revPBE predicts that α-Ta5Si3 (I4/mcm) has a formation energy from the elements of -0.60 eV/atom. When it is measured, the formation enthalpy is -334.7 kJ/mol (tetragonal, 298 K).